DFT results

We ran PET-OMat-S (machine-learned potential) on ordered RuGe0.25Si0.75 (space group R3, No. 146) and found that its ΔEf is -0.51 eV per atom.

We ran LDA on ordered Sn0.1Si0.9 (space group R3m, No. 160) (remark: doubtful: it includes the strain energy of another functional's geometry) and found that its ΔEf is 0.07 eV per atom.

We ran PBE+U on MnTlO2F2 (space group C2/c, No. 15) and found that its ΔEf is -1.95 eV per atom.

We ran r2SCAN on AlBiO3 (space group R3m, No. 160) and found that its ΔEf is -2.31 eV per atom.

We ran PBEsol on ordered InP0.2As0.8 (space group Cm, No. 8) and found that its ΔEf is -0.20 eV per atom.

When PtSn3S6Se2 (space group Cm, No. 8) is calculated with r2SCAN+D3(BJ), the ΔEf is -0.53 eV per atom.

We ran rSCAN on LiSi2 (space group P-3m1, No. 164) (remark: doubtful: it includes the strain energy of another functional's geometry) and found that its ΔEf is 0.07 eV per atom.

When Pt2CoSi6 (space group Immm, No. 71) is calculated with LDA, the ΔEf is -0.56 eV per atom.